PBEsol gives PtNi3 (I4/mmm) (FM) a magnetic moment per atom of 0.57 μB/atom. Experiment gives Ni0.75Pt0.25 (alloy) a saturation moment per atom of 0.44 μB.
vdW-DF-cx gives W2VSe4Te2 (P3m1) (-3% (0001) biaxial strain) a magnetic moment per atom of 0.10 μB/atom.
r²SCAN gives USn3 (P4/mmm) (+1.5% (110) biaxial strain) a magnetic moment per atom of 0.00 μB/atom.
HSE06 gives U2N2Te (I4/mmm) ([100]–[001] shear strain: +1.8%) a magnetic moment per atom of 0.80 μB/atom.